Simulation summary

- hafnium zirconium titanium oxide (HfZr2TiO8) in Cmmm, -3% biaxial strain in the (001) plane: HSE06 calculated E_g (direct) 4.241 eV
- ScInGaAlO6 in R3, +1.5% biaxial strain in the (0001) plane: rev-vdW-DF2 calculated E_g (direct) 2.864 eV
- Mo3WS4Se4 in P3m1: PBE+D3(BJ) m_e* 0.60 m0
- cadmium tin telluride (CdSnTe2) in P4mm: rev-vdW-DF2 V/N 32.0 Å³/atom
- yttrium niobium oxide (YNbO4) in P-4m2: PBE (remark: doubtful) m_e* 0.65 m0
- Zr2GeSiO8 in P3: HSE06@PBE calculated electronic band gap 6.30 eV
- L10 FeNi in P4/mmm, +2% uniaxial strain along [001]: r2SCAN calculated electronic band gap 0.00 eV
- manganese selenide (MnSe) in P6_3/mmc, +1.5% biaxial strain in the (10-10) plane: rSCAN magnetic moment per atom 0.00 Bohr magnetons per atom